Calculated properties

When the manganese rhodium boride MnRh2B (#62) is calculated with r2SCAN meta-GGA, the volume is 12.1 Å³/atom. When the silver fluoride AgF3 (#15) is calculated with r2SCAN meta-GGA, the volume is 14.3 Å³/atom. We ran r2SCAN meta-GGA on SrIr3Ge3 (I4/mmm) and found that its volume is 19.7 Å³/atom. We ran r2SCAN meta-GGA on the nickel iron oxide NiFe2O4 (#74) and found that its volume is 10.3 Å³/atom.